DFT results

Q: What does r2SCAN+rVV10 give for one Cs atom on free-standing monolayer h-BN with a single B vacancy whose 3 rim atoms are replaced by O (where it lands, in a periodic sheet of 71 atoms)?
A: The ε_HOMO relative to E_vac on the atom's side is -2.24 eV and the LUMO energy relative to the vacuum level on the atom's side is -1.62 eV.

Task: estimate the HSE06 ΔSCF on r2SCAN+rVV10 geometries result for a C atom (in C4H10AlO; bonded to 3 H and C; one of 2 alike) of the adsorbed product of the step Si-H* + AlMe2(OiPr) → Si-AlMe(OiPr)* + CH4 on Si(100)-(2×1), with one H on each dimer atom (coverage 0.85 per nm²) (remark: its lab check passed, but had no case like this; the product may have lower forms).
Answer: EB(C 1s) (adsorbate-free surface E_vac = 0, calibrated to one experimental line) 289.29 eV

Task: estimate the CCSD(T)//ωB97X-D3(BJ) result for the gas-phase dissociative electron attachment e⁻ + tBuNHNH2 → (CH3)3CNNH2 + H⁻ (parent molecule: tert-butylhydrazine) (remark: not checked against measurements).
Answer: minimum energy thermochemically required for the reaction at 0 K 2.68 eV

Task: estimate the harmonic transition-state theory on optB88-vdW//rev-vdW-DF2 result for the conversion of AlBr* + H* to Al* + HBr* over Al₃Ta(110) with Al termination (remark: the same calculation in rev-vdW-DF2 missed its lab check on barriers; only an estimate, as no saddle converged).
Answer: base-10 logarithm of the per-site reverse rate constant in s⁻¹ at 300 °C and unit coverages 12.4

Task: estimate the r²SCAN result for an O atom (bonded to 2 Ga and 2 Zn; 4.00 Å from the defect) at interstitial H (charge -1; as H on metal; nearest metals In at 1.8 Å, In at 1.8 Å, Ga at 2.7 Å, Ga at 3.1 Å and In at 3.2 Å) in amorphous InGaZnO4 (remark: such values missed their lab check; a learned potential made the glass; usually not the lowest form at this charge).
Answer: ¹⁷O quadrupolar coupling constant C_Q 2.98 MHz and electric field gradient asymmetry parameter 0.44

Task: estimate the HSE06+rVV10 on r2SCAN+rVV10 geometries result for single iridium adatom on suspended monolayer PtSe₂ (1T polytype) without defects (where it lands, in a periodic sheet of 48 atoms).
Answer: ε_HOMO relative to E_vac on the atom's side -5.57 eV and LUMO energy relative to the vacuum level on the atom's side -4.97 eV

Q: What does harmonic transition-state theory on RPBE//rev-vdW-DF2 give for CoH(PF₃)₄(ads) → Co(PF₃)₄(ads) + H(ads) on CoAl(110) with mixed Al/Co termination (remark: the reactant is unbound in this method, so this means little)?
A: The log10 of the forward rate coefficient in s⁻¹ at 200 °C is 5.6, the log10 of the forward rate coefficient in s⁻¹ at 300 °C is 7.0 and the log10 of the forward rate coefficient in s⁻¹ at 400 °C is 7.9.

Task: estimate the transition-state theory on ωB97M-V//r2SCAN+rVV10 result for the reaction Ru(PhEt)(Et-chd) → Ru(PhEt)* + Et-chd (Ru(PhEt)(Et-chd) = (1-ethyl-1,4-cyclohexadiene)(ethylbenzene)ruthenium) on monoclinic ZrO₂(-111), hydroxylated (4.5 bridging OH per nm²) (1.33 nm² cell, gas at 10 Pa) (remark: not checked against measurements; a structure isn't fully relaxed; with estimated vibrations).
Answer: Arrhenius activation energy for desorption of the gaseous product at 250 °C 0.57 eV and common logarithm of k_des in s⁻¹ for the volatile product at 250 °C 9.3

Q: What does rev-vdW-DF2 give for the BH₂N(C(CH₃)(NCH₃))(CH₃) surface species on nickel (111) (remark: this method missed its lab check on binding energies)?
A: The adsorption Gibbs free energy ΔG_ads(T, p) at T = 200 °C and p = 10 Pa, harmonic approximation is -0.81 eV, the adsorption Gibbs free energy ΔG_ads(T, p) at T = 300 °C and p = 10 Pa, harmonic approximation is -0.48 eV and the adsorption Gibbs free energy ΔG_ads(T, p) at T = 400 °C and p = 10 Pa, harmonic approximation is -0.17 eV.

Q: What does LAK on r2SCAN geometries give for a Zn atom (bonded to 4 O; 3.10 Å from the defect) at an O vacancy holding two H (charge 0; as two H on metals; the missing O was bonded to 1 In and 2 Ga; nearest metals Ga at 1.8 Å, In at 2.1 Å, Ga at 2.5 Å, Zn at 3.3 Å and Ga at 3.4 Å) in amorphous multicomponent oxide with In, Ga and Zn cations in a mole ratio of 2:3:1 (remark: such values missed their lab check; a learned potential made the glass)?
A: The C_Q(⁶⁷Zn) is -23.7 MHz.

Q: What does r²SCAN give for the [1-100]-tilt symmetric grain boundary on (33-67) in hcp-Ru (remark: this method missed its lab check)?
A: The interfacial energy of the grain boundary is 1.839 J/m^2 and the excess volume per unit interface area is 0.28 angstrom.

Task: estimate the GGA-PBEsol result for Fe-doped polar orthorhombic Hf₀.₅Zr₀.₅O₂ (Pca2₁) with Fe on 6.25% of cation sites and charge-compensating vacancies on 1.56% of O sites (stress-free, one quasi-random Hf15Zr15Fe2O63 cell, lowest unconstrained path found for polarization reversal in 32 formula units) (remark: not checked against measurements).
Answer: activation barrier for ferroelectric switching 35.5 meV per formula unit

Task: estimate the r²SCAN result for an Al_Zr-Hᵢ pair in monoclinic HfZrO₄ (space group Pc) (polar orthorhombic phase, Hf and Zr in alternate (001) planes, charge 0, C1 symmetry, atom: the defect's H, with 1 O and 1 Hf as neighbours) (remark: further local modes may be missing).
Answer: on-site force constant along the stiffest axis (all other atoms fixed) 42.1 eV/Å², middle eigenvalue of the on-site force-constant matrix with all other atoms held fixed 4.28 eV/Å², minimum principal value of the onsite force-constant tensor Φii (all other atoms clamped) 1.32 eV/Å² and decrease in harmonic zero-point energy on replacing hydrogen with deuterium 89 meV

Q: What does transition-state theory on r2SCAN+rVV10 give for the reaction Hf(MeCp)2Me(OMe) → Hf(MeCp)2(OMe)* + Me* (Hf(MeCp)2Me(OMe) = methoxo(methyl)bis(methylcyclopentadienyl)hafnium) on bare cubic TaN(100), distorted (1.54 nm² cell, gas at 10 Pa) (remark: this method missed its lab check on sticking probabilities; a structure isn't fully relaxed; its electronic state is in doubt; no saddle was found; the ideal slab's distortion is peculiar to this cell; the product can fall back, so it assumes a further step that takes 1 s)?
A: The log10 of the net turnover frequency in s⁻¹ at 150 °C, neglecting competing reactions is 4.1, the log10 of the net turnover frequency in s⁻¹ at 250 °C, neglecting competing reactions is 4.1, the log10 of the net turnover frequency in s⁻¹ at 350 °C, neglecting competing reactions is 3.7 and the log10 of the net turnover frequency in s⁻¹ at 450 °C, neglecting competing reactions is 1.1.

Task: estimate the r2SCAN+SOC + Boltzmann transport with a constant mean free path result for orthorhombic ZrGa₂ (space group Cmmm) (r2SCAN structure, axes a < c < b) (remark: not checked against measurements).
Answer: transverse Lorentz-force magnetoresistance Δρ/ρ (mean over three axes, B × MFP = 100 T nm) 2.2 %, transverse Lorentz-force magnetoresistance Δρ/ρ (mean over three axes, B × MFP = 1000 T nm) 53 %, orbital Δρ/ρ (B ∥ I, three-axis average, Bℓ = 100 T nm) 0.92 % and orbital Δρ/ρ (B ∥ I, three-axis average, Bℓ = 1000 T nm) 18 %

Q: What does r²SCAN give for a Zn atom (bonded to 5 O; 2.93 Å from the defect) at interstitial H (charge +1; as a hydroxyl; nearest metals Ga at 2.4 Å, Zn at 2.4 Å, Zn at 2.4 Å, Zn at 2.7 Å and Zn at 2.9 Å) in a-GaZnO (Ga:Zn = 1:2) (remark: not checked against measurements; a learned potential made the glass; includes a lasting rearrangement of the glass; without the cell's charged background, about 0.2 eV higher per unit of positive charge; with the core hole its sign may differ)?
A: The initial-state chemical shift of the Zn 1s binding energy from its mean in the defect-free film is 0.10 eV and the ΔEB(Zn 1s, initial state) with respect to the same site in the defect-free cell is 0.10 eV.

Task: estimate the HSE result for a Ta_Si center in 4H-SiC (on the quasi-cubic site of Si, net spin 1 μB at charge 0 and 2 μB at charge -1) (remark: such barriers missed their lab check, and real ones can be far lower).
Answer: classical barrier for electron capture at charge state 0 (configuration-coordinate diagram) 0.08 eV and Marcus barrier for conduction-band electron capture by the 0 charge state 0.08 eV

Task: estimate the r2SCAN+rVV10 result for the reaction B-O + HF → B-F + H-O of one molecule with one B-O bond in BPSG with an atomic ratio B:P:Si = 3:2:14 (modeled as Si₂₈B₆P₄O₇₅) (at one 1.37 Å bond picked for a low transition state, with the attacked B bonded to 3 O, and the leaving O to 1 B and 1 Si at an angle of 127° to the bond, with the molecule beside it, before it reacts) (remark: the glass is a bond-switching model).
Answer: B···O separation of the attacked centre and the leaving atom 1.37 angstrom, separation between the B under attack and the incoming molecule's F 2.83 angstrom, F–H distance (F from the molecule, H the transferred atom) 0.95 angstrom and O(leaving)–H(transferred) distance 3.26 angstrom

Task: estimate the HSE06 + transition-state theory with a kT/h prefactor result for oxygen vacancy (V_O) close to the interface between amorphous Al₂O₃ and amorphous InGaZnO₄ (5.1 Å into the amorphous Al2O3 from interface 2, total charge 0, reaction: the O vacancy + H2 → 2 H on its cations) (remark: one path at one site in one model; not checked against measurements).
Answer: order of magnitude, log10(k/s⁻¹), of the forward rate with zero-point vibrational energy correction at 125 °C 5.5, order of magnitude, log10(k/s⁻¹), of the forward rate with zero-point vibrational energy correction at 400 °C 8.8, zero-point-corrected log10 of the reverse reaction rate in s⁻¹ at 125 °C -8.1 and zero-point-corrected log10 of the reverse reaction rate in s⁻¹ at 400 °C 0.7

Task: estimate the GGA-PBEsol result for diffusion of the interstitial N along the Σ3 (112)[1-10] symmetric tilt grain boundary in CsCl-type IrAl (remark: not checked against measurements).
Answer: point-defect segregation energy from bulk IrAl (negative if exothermic) -1.97 eV

Q: What does dielectric-dependent range-separated hybrid r2SCAN give for intralayer interstitial S in free-standing monolayer MoS₂ (2H phase) (remark: the same atoms are lower as another defect; such values missed their lab check)?
A: The ε(−1/0) − Ev is 2.31 eV, the Ec − ε(−1/0) is 0.44 eV, the (0/-1) transition level referenced to vacuum is -4.35 eV, the ε(−2/−1) − Ev is 2.82 eV, the Ec − ε(−2/−1) is -0.06 eV and the (-1/-2) transition level referenced to vacuum is -3.84 eV.

Q: What does transition-state theory on r2SCAN+rVV10 give for an isolated Cu adatom at an Mg-alloyed B-type step edge on Cu(111) (Mg in alternate edge sites) (remark: this method missed its lab check on barriers; the adatom is metastable, as it's lower once it enters or rearranges the surface; the added element's arrangement is assumed; the prefactor is assumed, and may be tenfold off)?
A: The frequency per pathway of exchange descent at the step edge at 25 °C is 2e+09 s⁻¹, the frequency per pathway of exchange descent at the step edge at 100 °C is 8e+09 s⁻¹, the frequency per pathway of exchange descent at the step edge at 250 °C is 3.9e+10 s⁻¹ and the frequency per pathway of exchange descent at the step edge at 400 °C is 9.4e+10 s⁻¹.

Q: What does ωB97X-D3(BJ) give for gaseous Zn(NMe2)2 (name: bis(dimethylamido)zinc)?
A: The E_ZPE is 4.451 eV.

Q: What does PBE0-D3(BJ)/SMD//B3LYP-D4 give for the aqueous cleavage of the Si-N bond of Si(CH3)(OH)2-NHSiH3 (a cluster model of SiCN) by HF2⁻ (3 further explicit waters, etchant at 1 mol/L, associative path) (remark: this method missed its lab check; in ωB97M-V/SMD it lies below a neighboring minimum, so is no barrier from that side)?
A: The G_rel(TS2) at 25 °C (Si–N bond rupture, isolated reactants = 0) is 18.7 kJ/mol.

Q: What does rev-vdW-DF2 give for SiH2I2 adsorbed on Si-terminated IrSi(011) (axes b < a < c) (remark: some starts fell apart, so it may be short-lived)?
A: The d(I_ads–Si_surf), shortest is 3.06 angstrom, the r_max(I–Si), adsorbate-internal bonds is 2.49 angstrom and the r_max(Si–H), adsorbate-internal bonds is 1.53 angstrom.

Q: What does PBE0-D3(BJ) give for the gas-phase reaction TiCpF3 → TiCpF2 + F?
A: The bond dissociation enthalpy at 298 K is 502.6 kJ/mol and the ΔS of reaction at T = 298 K and p = 1 bar is 167 J/(mol K).

Q: What does r²SCAN give for interstitial S in Mo (space group Im-3m) (most stable site, S next to 6 Mo)?
A: The q_Bader(S) is -1.20 e and the Bader atomic volume of sulfur is 13.0 Å³.

Q: What does r2SCAN+rVV10 give for a short-circuited metal-insulator-metal stack (metal: Cr(110), insulator: wurtzite GaN(0001)) (8 cation planes thick, bcc Cr strained to fit the film, single domain) (remark: not checked against measurements; an interface reacted)?
A: The through-thickness strain in the middle of the film relative to bulk strained to the same in-plane lattice is 0.0 %.

Q: What does r2SCAN+rVV10 give for aluminum-doped monoclinic HfO₂, S.G. P21/c, 6.25% cation-site doping, O-site vacancies 1.56% compensating and 1.56% uncompensated (stress-free, one quasi-random Hf30Al2O62 cell)?
A: The effective CN of Al is 5.2, the average bond length of Al is 1.925 angstrom, the effective CN of Hf is 6.5, the average bond length of Hf is 2.116 angstrom, the effective CN of O is 3.3 and the average bond length of O is 2.105 angstrom.

Task: estimate the HSE result for a F_O center in rutile TiO₂ (space group P4₂/mnm) (charge 0, spin 1/2, about Cs symmetry, nucleus: F with 3 Ti at 2.08 to 2.14 Å, part of the defect, 2.08 Å from the atom with the most spin) (remark: in a test radical the isotropic part was over 25% off the all-electron value).
Answer: ¹⁹F principal hyperfine coupling constant (smallest in magnitude) -18.2 MHz, ¹⁹F hyperfine A-tensor eigenvalue with the second-largest absolute value -21.2 MHz, principal fluorine-19 hyperfine coupling of greatest magnitude 25.6 MHz and core contribution to the ¹⁹F Fermi-contact hyperfine coupling -4.52 MHz

Q: What does B2GP-PLYP-D3(BJ)//ωB97X-D3(BJ) give for the gas-phase dissociative electron attachment e⁻ + RhH(CO) → Rh(CO) + H⁻ (remark: not checked against measurements)?
A: The minimum energy thermochemically required for the reaction at 0 K is 2.22 eV.

Q: What does HISS give for a peroxide defect formed by hole self-trapping (charge state +2) in amorphous In-Ga-Zn-O (In:Ga:Zn = 5:1:3) (Fermi level at the conduction band minimum, against the perfect film) (remark: a learned potential made the glass; not checked against measurements, and a related check on crystals missed)?
A: The standard deviation over sites at the top of the valence band of the formation energy (charge +2) is 0.25 eV.